First-principles data

## Cd2GeP4Si (space group I-4, tetragonal)
SevenNet-0 (machine-learned potential) results
Hill-averaged shear modulus GH: 21.24 GPa
Young's modulus (Voigt–Reuss–Hill average): 57.31 GPa
highest Γ-point phonon frequency of the simulation cell: 397.7 cm^-1
E_mix (ref. CdSiP2 and CdGeP2, both I-42d): 0.751 meV per atom
Poisson's ratio from the Hill-averaged bulk and shear moduli: 0.349
vL (polycrystal): 4.695 km/s

## Ba6S8Zr (space group Fm-3m, cubic), neutral sulfur vacancy (5-fold site), cell size N_atoms = 30
RS-DDH results
remark: doubtful: a hybrid seldom loses a moment, so this one has probably kept a false state from its start
calculated largest energy gap near the Fermi level: 3.007 eV
cell spin magnetic moment: 0.000 Bohr magnetons
largest single-site spin moment (m_max): 0.097 Bohr magnetons

## hexagonal CsVCl3 (space group P63/mmc), (11-20) surface, 7.2 Å film
hybrid DFT (HSE06) results
remark: not the ground state
specific surface energy: 0.15 J m-2

## S7Se3Sn3Zr2 (space group Cm, monoclinic), 2D sheet, 1-layer slab
TM results
ionisation energy: 6.30 eV

## strontium zirconium trioxide (space group C2/m, monoclinic), neutral strontium vacancy, cell size N_atoms = 40
hybrid DFT (HSE06) results
calculated largest energy gap near the Fermi level: 3.473 eV
calculated ε(lowest unoccupied) − ε(highest occupied): 0.082 eV
cell spin magnetic moment: 2 Bohr magnetons
largest single-site spin moment (m_max): 0.546 Bohr magnetons

## HgSSe3Zn3 (space group Cm, monoclinic)
DFT (PBEsol) results
average electron effective mass: 0.06 mₑ

## Sc4CN (space group C2/m), (010) surface, 9.7 Å film
DFT (r2SCAN) results
specific surface energy: 1.95 J m-2

## In3AlN3As (space group P3m1), Sn substituting for As, 1 in 4
DFT (PBEsol) results
average DOS within approximately ±0.4 eV of the Fermi level: 0.113 states/eV per atom